According to rev-vdW-DF2, AlCl4(ads) → AlCl3(ads) + Cl(ads) on Al/Cu-terminated θ-CuAl2(101) has an Al-Cl separation at the saddle point for the dissociating bond of 3.19 angstrom, a magnitude of the TS imaginary frequency with the slab atoms held fixed of 36 cm^-1, a q_ads(TS), net Bader charge of -1.18 e and a zero-point energy correction to the forward activation energy of -0.02 eV.